DFT results

Ti<sub>9</sub>O<sub>2</sub>N<sub>4</sub> (space group P-3c1, no. 165), (0001) face, N-terminated, with 3 Ti and N beneath; r²SCAN; work function: 4.7 eV
L21 Co<sub>2</sub>MnSi, (100) face, terminated by 2 Co, with MnSi beneath; r²SCAN; work function: 4.2 eV
Zr<sub>3</sub>Ti<sub>2</sub>Ga<sub>3</sub> (space group P6<sub>3</sub>/mcm, no. 193), (0001) face, Zr<sub>3</sub>Ga<sub>3</sub>-terminated, with 2 Ti beneath; r²SCAN; work function: 3.9 eV
Ba<sub>2</sub>MgReO<sub>6</sub> (space group Fm-3m, no. 225), (100) face, O-terminated, with 2 Ba beneath; r²SCAN; work function: 1.8 eV
NdAgPb (space group P63mc), (10-10) surface, ending in AgPb over 2 Nd; r²SCAN; work function: 4.3 eV
MgCr<sub>6</sub>P<sub>4</sub> (space group P-6m2, no. 187), (10-10) face, Mg-terminated, with 2 Cr beneath; r²SCAN; work function: 3.8 eV
W3Al (space group Pm-3n), (211) surface, ending in W over WAl; r²SCAN; work function: 4.5 eV
Ta<sub>4</sub>NiP (space group P4/mcc, no. 124), (100) face, terminated by a half-occupied layer of P, with Ta beneath; r²SCAN; work function: 4.3 eV
Ta<sub>4</sub>Zn<sub>3</sub> (space group P6/mmm, no. 191), (0001) face, terminated by 3 Zn, with Ta beneath; r²SCAN; work function: 4.9 eV
SmCoSi<sub>2</sub> (space group Cmcm, no. 63), (010) face, Si-terminated, with Sm beneath; r²SCAN; work function: 4.6 eV
Y<sub>3</sub>Ga<sub>5</sub> (space group Pnma, no. 62), (100) face, Ga-terminated, with Y beneath; r²SCAN; work function: 4.0 eV
YCr<sub>2</sub>SiC (space group Cmcm, no. 63), (100) face, YCr<sub>2</sub>SiC-terminated, with YCr<sub>2</sub>SiC beneath; r²SCAN; work function: 4.0 eV